Computed values

[r2SCAN+rVV10] KNa₂BiTe₃ [P2₁3, no. 198]: density = 4.80 g/cm³, energy above competing phases = 42 meV/atom, cohesive energy = 2.74 eV/atom
[DFT (r2SCAN)] K₄Ga₂O₃(O₂)₂ [C2, no. 5]: hole self-trapping energy = 1.40 eV, depth of the self-trapped hole's level = 2.90 eV
[hybrid DFT (HSE06)] LaMgBePN₄ [P1, no. 1]: net magnetic moment = 0.0 μB/atom
[DD-r2SCANH with spin-orbit coupling] Ga₂S₃ [Iba2, no. 45]: computed band gap = 3.9 eV; vs experiment: Ga2S3 (Cc): band gap = 3.2 eV